DFT results

formula; symmetry; functional; result
Ru2Si; No. 194; AM05; density of states N(E) averaged over approximately EF ± 0.2 eV 1.343 states/eV per atom
Co4Cu3Ni; No. 166; AM05; "density of states N(E) averaged over approximately EF ± 0.2 eV 1.112 states/eV per atom; spin polarisation of the electronic states near the Fermi level -72.83 %; maximum spin magnetic moment on a single atom 1.637 Bohr magnetons"